Computed values

Compound  Theory  Remark  d(C–H) at the transition state for the bond being cleaved [Å]  Magnitude of the imaginary frequency at the transition state in the rigid-slab approximation [cm-1]  Q_ads^TS (Bader, net) [e]  ZPE difference between transition state and initial state [eV]
the reaction Mo((CH3)3CN)* → Mo(CH3C(CH2)(CH3)N)* + H* on Mo/Si-terminated tetragonal MoSi2(110)  rev-vdW-DF2  the barrier may be too low, as DFT didn't follow the whole path  1.72  749  -0.38  -0.14